First-principles data

NiPd3Ge4 in Pm by DFT-r2SCAN -> n(Ni 3d) per atom summed over filled states 8.9, band center ε_3d − E_F of occupied Ni states -2.37 eV, n(Pd 4d) per atom summed over filled states 9.2, band center ε_4d − E_F of occupied Pd states -4.08 eV, n(Ge 4s) per atom summed over filled states 1.5, band center ε_4s − E_F of occupied Ge states -9.00 eV
PbN2I2 in #12 by r2SCAN+rVV10 -> n(I 5p) per atom summed over filled states 5.2, barycentre of the filled part of the I 5p band referenced to the valence band edge E_v -1.30 eV
Ga9Fe4Sc11 in #65 by DFT-r2SCAN -> n(Sc 3d) per atom summed over filled states 1.9, band center ε_3d − E_F of occupied Sc states -1.71 eV, n(Fe 3d) per atom summed over filled states 6.9, band center ε_3d − E_F of occupied Fe states -1.73 eV, n(Ga 4s) per atom summed over filled states 1.2, band center ε_4s − E_F of occupied Ga states -6.54 eV
Ag2CO3 in #15 by DFT-r2SCAN -> n(Ag 4d) per atom summed over filled states 9.9, barycentre of the filled part of the Ag 4d band referenced to the valence band edge E_v -2.44 eV, n(C 2p) per atom summed over filled states 1.4, barycentre of the filled part of the C 2p band referenced to the valence band edge E_v -7.23 eV, n(O 2p) per atom summed over filled states 4.8, barycentre of the filled part of the O 2p band referenced to the valence band edge E_v -4.45 eV
VCrO3 in #1 by r2SCAN+U -> n(Cr 3d) per atom summed over filled states 4.1, barycentre of the filled part of the Cr 3d band referenced to the valence band edge E_v -3.12 eV, n(V 3d) per atom summed over filled states 3.1, barycentre of the filled part of the V 3d band referenced to the valence band edge E_v -2.45 eV, n(O 2p) per atom summed over filled states 5.0, barycentre of the filled part of the O 2p band referenced to the valence band edge E_v -4.60 eV
Sc4GeS2 in Cmcm by DFT-r2SCAN -> n(Sc 3d) per atom summed over filled states 1.9, band center ε_3d − E_F of occupied Sc states -2.38 eV, n(Ge 4s) per atom summed over filled states 1.4, band center ε_4s − E_F of occupied Ge states -8.65 eV, n(Ge 4p) per atom summed over filled states 3.5, band center ε_4p − E_F of occupied Ge states -2.31 eV
ThHg2Cd in Fm-3m by DFT-r2SCAN -> n(Cd 4d) per atom summed over filled states 10, band center ε_4d − E_F of occupied Cd states -9.25 eV
SiTe in #164 by r2SCAN+rVV10 -> n(Si 3p) per atom summed over filled states 2.5, n(Te 5s) per atom summed over filled states 1.8, band center ε_5s − E_F of occupied Te states -12.09 eV, n(Te 5p) per atom summed over filled states 4.1, band center ε_5p − E_F of occupied Te states -3.86 eV
HfKRb2OF5 in #107 by DFT-r2SCAN -> n(O 2p) per atom summed over filled states 5.0, barycentre of the filled part of the O 2p band referenced to the valence band edge E_v -0.15 eV, n(F 2p) per atom summed over filled states 5.7, barycentre of the filled part of the F 2p band referenced to the valence band edge E_v -3.31 eV
Ir2Zr4N in #227 by DFT-r2SCAN -> n(Zr 4d) per atom summed over filled states 2.9, band center ε_4d − E_F of occupied Zr states -2.76 eV, n(Ir 5d) per atom summed over filled states 7.9, band center ε_5d − E_F of occupied Ir states -3.11 eV, n(N 2p) per atom summed over filled states 4.1, band center ε_2p − E_F of occupied N states -4.68 eV
PbLuF5 in C2/c by DFT-r2SCAN -> n(Pb 6s) per atom summed over filled states 1.9, barycentre of the filled part of the Pb 6s band referenced to the valence band edge E_v -4.02 eV, n(Pb 6p) per atom summed over filled states 0.6, barycentre of the filled part of the Pb 6p band referenced to the valence band edge E_v -3.27 eV, n(Lu 5d) per atom summed over filled states 1.0, barycentre of the filled part of the Lu 5d band referenced to the valence band edge E_v -3.30 eV
InMnCs2Cl6 in #166 by r2SCAN+U+rVV10 -> n(In 5p) per atom summed over filled states 1.2, n(Cl 3p) per atom summed over filled states 5.6, barycentre of the filled part of the Cl 3p band referenced to the valence band edge E_v -3.82 eV
Co3IrSe8 in C2/m by r2SCAN+rVV10 -> n(Co 3d) per atom summed over filled states 7.7, band center ε_3d − E_F of occupied Co states -1.63 eV, n(Ir 5d) per atom summed over filled states 7.6, band center ε_5d − E_F of occupied Ir states -2.98 eV, n(Se 4p) per atom summed over filled states 4.3, band center ε_4p − E_F of occupied Se states -3.49 eV
In7Sr2Ge in #115 by DFT-r2SCAN -> n(Ge 4p) per atom summed over filled states 2.8, band center ε_4p − E_F of occupied Ge states -2.93 eV
TlCo3O6 in C2/m by r2SCAN+U -> n(O 2p) per atom summed over filled states 4.9, barycentre of the filled part of the O 2p band referenced to the valence band edge E_v -3.28 eV
Bi2O3 in Pm by DFT-r2SCAN -> n(Bi 6s) per atom summed over filled states 1.7, barycentre of the filled part of the Bi 6s band referenced to the valence band edge E_v -8.68 eV, n(Bi 6p) per atom summed over filled states 1.4, barycentre of the filled part of the Bi 6p band referenced to the valence band edge E_v -3.70 eV, n(O 2p) per atom summed over filled states 5.0, barycentre of the filled part of the O 2p band referenced to the valence band edge E_v -2.68 eV
Ac2LaTl3Te6 in #12 by r2SCAN+rVV10 -> n(Ac 6d) per atom summed over filled states 1.9, n(Ac 5f) per atom summed over filled states 0.4, barycentre of the filled part of the Ac 5f band referenced to the valence band edge E_v -2.89 eV, n(Te 5s) per atom summed over filled states 1.7, barycentre of the filled part of the Te 5s band referenced to the valence band edge E_v -10.41 eV, n(Te 5p) per atom summed over filled states 4.5
VS2 in #166 by r2SCAN+rVV10 -> n(V 3d) per atom summed over filled states 3.7, band center ε_3d − E_F of occupied V states -2.98 eV, n(S 3p) per atom summed over filled states 4.4, band center ε_3p − E_F of occupied S states -3.50 eV
W2NiLa2Ba2O12 in #166 by r2SCAN+U -> n(Ni 3d) per atom summed over filled states 8.2, barycentre of the filled part of the Ni 3d band referenced to the valence band edge E_v -2.35 eV, n(W 5d) per atom summed over filled states 3.0, barycentre of the filled part of the W 5d band referenced to the valence band edge E_v -4.69 eV, n(O 2p) per atom summed over filled states 5.0, barycentre of the filled part of the O 2p band referenced to the valence band edge E_v -2.70 eV
Al3Ga4AuLa2 in #115 by DFT-r2SCAN -> n(Ga 4s) per atom summed over filled states 1.0, band center ε_4s − E_F of occupied Ga states -7.10 eV, n(Ga 4p) per atom summed over filled states 2.3, band center ε_4p − E_F of occupied Ga states -3.41 eV, n(Al 3p) per atom summed over filled states 2.0, band center ε_3p − E_F of occupied Al states -3.89 eV
Sn2PtAc in #63 by DFT-r2SCAN -> n(Sn 5s) per atom summed over filled states 1.3, band center ε_5s − E_F of occupied Sn states -7.87 eV, n(Sn 5p) per atom summed over filled states 2.7, band center ε_5p − E_F of occupied Sn states -3.24 eV
Ni2GaSeS2 in P1 by DFT-r2SCAN -> n(Ni 3d) per atom summed over filled states 8.6, barycentre of the filled part of the Ni 3d band referenced to the valence band edge E_v -2.36 eV, n(Ga 4s) per atom summed over filled states 1.0, barycentre of the filled part of the Ga 4s band referenced to the valence band edge E_v -8.38 eV, n(Ga 4p) per atom summed over filled states 1.7, n(Se 4p) per atom summed over filled states 4.5
ScW2Mo3 in P4/mmm by DFT-r2SCAN -> n(Sc 3d) per atom summed over filled states 1.9, band center ε_3d − E_F of occupied Sc states -1.22 eV, n(W 5d) per atom summed over filled states 4.8, band center ε_5d − E_F of occupied W states -2.73 eV, n(Mo 4d) per atom summed over filled states 5.3, band center ε_4d − E_F of occupied Mo states -2.23 eV
ZnInAl in P21/m by DFT-r2SCAN -> n(Zn 3d) per atom summed over filled states 9.9, band center ε_3d − E_F of occupied Zn states -7.96 eV, n(In 5s) per atom summed over filled states 1.3, band center ε_5s − E_F of occupied In states -4.89 eV, n(In 5p) per atom summed over filled states 2.0, band center ε_5p − E_F of occupied In states -3.45 eV